At the r²SCAN+rVV10 level, the etch step (*Ge)GeH2Cl + H2O(g) → *GeH + GeH2Cl(OH)(g) (H2O breaking the last Ge-Ge back bond) on (111)-oriented germanium in which every top surface atom carries one H atom (1.25 nm² surface cell) shows a Ge-O distance at the transition state (a bond that the reaction forms) of 1.96 Å, a Ge-H distance at the transition state (a bond that the reaction forms) of 2.14 Å, a scissile O–H bond length in the transition structure of 1.05 Å and a scissile Ge–Ge bond length in the transition-state geometry of 3.11 Å.
According to DD-r²SCAN, a complex of aluminum at a substitutional site and tin at a substitutional site in Si (net spin moment: 1 μB for charge 0, 0 μB for charge -1) (remark: the pair isn't bound at some charges; such values missed their lab check) has an E_em^vert (e⁻ capture, initial q = 0) of 0.81 eV and a vertical photoionization energy for hole emission from charge state 0 of 0.33 eV.